DFT results

Task: estimate the DFT (PBEsol) result for Pt5InAs (P4/mmm) (at the r2SCAN equilibrium geometry).
Answer: areal ballistic conductance for transport normal to the (001) plane 0.209 ×10¹⁵ S/m², areal ballistic conductance for transport normal to the (100) plane 0.166 ×10¹⁵ S/m², areal ballistic conductance for transport normal to the (110) plane 0.171 ×10¹⁵ S/m², areal ballistic conductance for transport normal to the (101) plane 0.183 ×10¹⁵ S/m² and areal ballistic conductance for transport normal to the (111) plane 0.177 ×10¹⁵ S/m²

Task: estimate the LAK result for C15 CaPt2 (Fd-3m) (r2SCAN structure).
Answer: areal ballistic conductance for transport normal to the (001) plane 0.669 ×10¹⁵ S/m², areal ballistic conductance for transport normal to the (110) plane 0.689 ×10¹⁵ S/m² and areal ballistic conductance for transport normal to the (111) plane 0.649 ×10¹⁵ S/m²

Task: estimate the LAK result for SrPd4B (Pnma) (structure optimized with r2SCAN, axes chosen so that c > a > b).
Answer: areal ballistic conductance for transport normal to the (001) plane 0.220 ×10¹⁵ S/m², areal ballistic conductance for transport normal to the (100) plane 0.406 ×10¹⁵ S/m², areal ballistic conductance for transport normal to the (010) plane 0.284 ×10¹⁵ S/m², areal ballistic conductance for transport normal to the (110) plane 0.338 ×10¹⁵ S/m², areal ballistic conductance for transport normal to the (101) plane 0.372 ×10¹⁵ S/m² and areal ballistic conductance for transport normal to the (011) plane 0.276 ×10¹⁵ S/m²

Task: estimate the hybrid DFT (HSE06) result for Au3Cd (Pm-3m) (at the r2SCAN equilibrium geometry).
Answer: areal ballistic conductance for transport normal to the (001) plane 0.823 ×10¹⁵ S/m², areal ballistic conductance for transport normal to the (110) plane 0.869 ×10¹⁵ S/m² and areal ballistic conductance for transport normal to the (111) plane 0.841 ×10¹⁵ S/m²

Task: estimate the r2SCAN + SOC result for TaNiB2 (Pnma) (structure optimized with r2SCAN, axes chosen so that c > a > b).
Answer: areal ballistic conductance for transport normal to the (111) plane 0.326 ×10¹⁵ S/m²

Q: What does RPBE give for Re3N (P-6m2) (remark: not checked against measurements)?
A: The areal ballistic conductance for transport normal to the (0001) plane is 0.976 ×10¹⁵ S/m², the areal ballistic conductance for transport normal to the (10-10) plane is 0.716 ×10¹⁵ S/m², the areal ballistic conductance for transport normal to the (11-20) plane is 0.725 ×10¹⁵ S/m², the areal ballistic conductance for transport normal to the (10-11) plane is 0.805 ×10¹⁵ S/m² and the direction-averaged specific Sharvin conductance is 0.870 ×10¹⁵ S/m².

Q: What does DFT (PBEsol) give for ScNiGa2 (Cmcm) (geometry optimized at the r²SCAN level, axis convention a < c < b)?
A: The areal ballistic conductance for transport normal to the (001) plane is 0.382 ×10¹⁵ S/m², the areal ballistic conductance for transport normal to the (100) plane is 0.577 ×10¹⁵ S/m², the areal ballistic conductance for transport normal to the (010) plane is 0.402 ×10¹⁵ S/m², the areal ballistic conductance for transport normal to the (110) plane is 0.562 ×10¹⁵ S/m², the areal ballistic conductance for transport normal to the (101) plane is 0.541 ×10¹⁵ S/m² and the areal ballistic conductance for transport normal to the (011) plane is 0.432 ×10¹⁵ S/m².

Task: estimate the r2SCAN + SOC result for LuRhIn (Pnma) (structure optimized with r2SCAN, axes chosen so that c > a > b).
Answer: areal ballistic conductance for transport normal to the (111) plane 0.498 ×10¹⁵ S/m²

Q: What does RPBE give for ZrBe2 (P6/mmm) (remark: not checked against measurements; the lattice has imaginary phonons at 295 K in one or more functionals)?
A: The areal ballistic conductance for transport normal to the (0001) plane is 0.925 ×10¹⁵ S/m², the areal ballistic conductance for transport normal to the (10-10) plane is 0.623 ×10¹⁵ S/m², the areal ballistic conductance for transport normal to the (11-20) plane is 0.644 ×10¹⁵ S/m², the areal ballistic conductance for transport normal to the (10-11) plane is 0.818 ×10¹⁵ S/m² and the direction-averaged specific Sharvin conductance is 0.753 ×10¹⁵ S/m².

Q: What does r2SCAN + SOC give for B11 ZrAg (P4/nmm) (at the r2SCAN equilibrium geometry)?
A: The areal ballistic conductance for transport normal to the (001) plane is 0.467 ×10¹⁵ S/m², the areal ballistic conductance for transport normal to the (100) plane is 0.601 ×10¹⁵ S/m², the areal ballistic conductance for transport normal to the (110) plane is 0.575 ×10¹⁵ S/m², the areal ballistic conductance for transport normal to the (101) plane is 0.582 ×10¹⁵ S/m² and the areal ballistic conductance for transport normal to the (111) plane is 0.575 ×10¹⁵ S/m².

Q: What does DFT (r2SCAN) give for ThCr2Si2-type SrPd2Sb2 (I4/mmm) (at the r2SCAN equilibrium geometry)?
A: The areal ballistic conductance for transport normal to the (001) plane is 0.570 ×10¹⁵ S/m², the areal ballistic conductance for transport normal to the (100) plane is 0.438 ×10¹⁵ S/m², the areal ballistic conductance for transport normal to the (110) plane is 0.430 ×10¹⁵ S/m², the areal ballistic conductance for transport normal to the (101) plane is 0.463 ×10¹⁵ S/m² and the areal ballistic conductance for transport normal to the (111) plane is 0.445 ×10¹⁵ S/m².

Q: What does DFT (PBEsol) give for Ca3Ir4Ge4 (I-43m) (at the r2SCAN equilibrium geometry)?
A: The areal ballistic conductance for transport normal to the (001) plane is 0.249 ×10¹⁵ S/m², the areal ballistic conductance for transport normal to the (110) plane is 0.250 ×10¹⁵ S/m² and the areal ballistic conductance for transport normal to the (111) plane is 0.252 ×10¹⁵ S/m².

Task: estimate the TASK result for Ta2Be (I4/mcm) (remark: not checked against measurements).
Answer: areal ballistic conductance for transport normal to the (001) plane 0.690 ×10¹⁵ S/m², areal ballistic conductance for transport normal to the (100) plane 0.534 ×10¹⁵ S/m², areal ballistic conductance for transport normal to the (110) plane 0.551 ×10¹⁵ S/m², areal ballistic conductance for transport normal to the (101) plane 0.660 ×10¹⁵ S/m², areal ballistic conductance for transport normal to the (111) plane 0.640 ×10¹⁵ S/m² and direction-averaged specific Sharvin conductance 0.611 ×10¹⁵ S/m²

Q: What does r2SCAN + SOC give for Hf3Cu4Si2 (P-62m) (r2SCAN structure)?
A: The areal ballistic conductance for transport normal to the (0001) plane is 0.254 ×10¹⁵ S/m², the areal ballistic conductance for transport normal to the (10-10) plane is 0.261 ×10¹⁵ S/m², the areal ballistic conductance for transport normal to the (11-20) plane is 0.256 ×10¹⁵ S/m² and the areal ballistic conductance for transport normal to the (10-11) plane is 0.271 ×10¹⁵ S/m².

Task: estimate the r2SCAN + SOC result for Lu2Pd2Pb (P4/mbm) (r2SCAN structure).
Answer: areal ballistic conductance for transport normal to the (001) plane 0.521 ×10¹⁵ S/m², areal ballistic conductance for transport normal to the (100) plane 0.377 ×10¹⁵ S/m², areal ballistic conductance for transport normal to the (110) plane 0.373 ×10¹⁵ S/m², areal ballistic conductance for transport normal to the (101) plane 0.546 ×10¹⁵ S/m² and areal ballistic conductance for transport normal to the (111) plane 0.544 ×10¹⁵ S/m²

Task: estimate the DFT (PBEsol) result for MgNiGe (Pnma) (remark: not checked against measurements).
Answer: areal ballistic conductance for transport normal to the (001) plane 0.492 ×10¹⁵ S/m², areal ballistic conductance for transport normal to the (100) plane 0.417 ×10¹⁵ S/m², areal ballistic conductance for transport normal to the (010) plane 0.649 ×10¹⁵ S/m², areal ballistic conductance for transport normal to the (110) plane 0.596 ×10¹⁵ S/m², areal ballistic conductance for transport normal to the (101) plane 0.477 ×10¹⁵ S/m² and areal ballistic conductance for transport normal to the (011) plane 0.630 ×10¹⁵ S/m²

Task: estimate the DFT (r2SCAN) result for Sc3Ni4Si4 (Immm) (r2SCAN-optimized geometry with lattice parameters a < b < c).
Answer: areal ballistic conductance for transport normal to the (111) plane 0.377 ×10¹⁵ S/m²

Q: What does hybrid DFT (HSE06) give for LaAuSb (P6_3/mmc) (at the r2SCAN equilibrium geometry) (remark: without dispersion, so weakly bound layers or chains may lie too far apart; its Fermi surface is small, so slight doping could change this greatly; this method found a gap on its coarse mesh, which may be false)?
A: The areal ballistic conductance for transport normal to the (0001) plane is 0.0115 ×10¹⁵ S/m², the areal ballistic conductance for transport normal to the (10-10) plane is 0.0169 ×10¹⁵ S/m², the areal ballistic conductance for transport normal to the (11-20) plane is 0.0169 ×10¹⁵ S/m² and the areal ballistic conductance for transport normal to the (10-11) plane is 0.0168 ×10¹⁵ S/m².

Task: estimate the TASK result for fcc calcium metal (remark: not checked against measurements).
Answer: areal ballistic conductance for transport normal to the (001) plane 0.465 ×10¹⁵ S/m², areal ballistic conductance for transport normal to the (110) plane 0.451 ×10¹⁵ S/m², areal ballistic conductance for transport normal to the (111) plane 0.449 ×10¹⁵ S/m² and direction-averaged specific Sharvin conductance 0.454 ×10¹⁵ S/m²

Task: estimate the DFT (PBEsol) result for LiC6 (P6/mmm) (at the r2SCAN equilibrium geometry).
Answer: areal ballistic conductance for transport normal to the (0001) plane 0.321 ×10¹⁵ S/m², areal ballistic conductance for transport normal to the (10-10) plane 0.710 ×10¹⁵ S/m², areal ballistic conductance for transport normal to the (11-20) plane 0.705 ×10¹⁵ S/m² and areal ballistic conductance for transport normal to the (10-11) plane 0.544 ×10¹⁵ S/m²

Task: estimate the r2SCAN + SOC result for TiOsSi (Ima2) (DFT-r2SCAN optimised structure, c0 < a0 < b0).
Answer: areal ballistic conductance for transport normal to the (001) plane 0.138 ×10¹⁵ S/m², areal ballistic conductance for transport normal to the (100) plane 0.265 ×10¹⁵ S/m², areal ballistic conductance for transport normal to the (010) plane 0.126 ×10¹⁵ S/m², areal ballistic conductance for transport normal to the (110) plane 0.248 ×10¹⁵ S/m², areal ballistic conductance for transport normal to the (101) plane 0.215 ×10¹⁵ S/m² and areal ballistic conductance for transport normal to the (011) plane 0.143 ×10¹⁵ S/m²

Task: estimate the DFT (PBEsol) result for Pd5GaAs (P4/mmm) (at the r2SCAN equilibrium geometry).
Answer: areal ballistic conductance for transport normal to the (001) plane 0.220 ×10¹⁵ S/m², areal ballistic conductance for transport normal to the (100) plane 0.177 ×10¹⁵ S/m², areal ballistic conductance for transport normal to the (110) plane 0.184 ×10¹⁵ S/m², areal ballistic conductance for transport normal to the (101) plane 0.187 ×10¹⁵ S/m² and areal ballistic conductance for transport normal to the (111) plane 0.184 ×10¹⁵ S/m²

Task: estimate the DFT (r2SCAN) result for NaTl (Cmcm) (r2SCAN structure, axes c < b < a).
Answer: areal ballistic conductance for transport normal to the (111) plane 0.470 ×10¹⁵ S/m²

Task: estimate the r2SCAN + SOC result for C49 hafnium disilicide (remark: not checked against measurements).
Answer: areal ballistic conductance for transport normal to the (001) plane 0.406 ×10¹⁵ S/m², areal ballistic conductance for transport normal to the (100) plane 0.353 ×10¹⁵ S/m², areal ballistic conductance for transport normal to the (010) plane 0.216 ×10¹⁵ S/m², areal ballistic conductance for transport normal to the (110) plane 0.348 ×10¹⁵ S/m², areal ballistic conductance for transport normal to the (101) plane 0.376 ×10¹⁵ S/m² and areal ballistic conductance for transport normal to the (011) plane 0.399 ×10¹⁵ S/m²